Simulation summary

formula  symmetry  method  result
Br3 Cs2 I3 Pb2  No. 47  PET-OMat-S (machine-learned potential)  softest optical mode frequency at q = 0 (negative if unstable) -32.82 cm^-1
GePdNi2Si4  Pm  PET-OMat-S (machine-learned potential)  formation enthalpy -0.18 eV atom⁻¹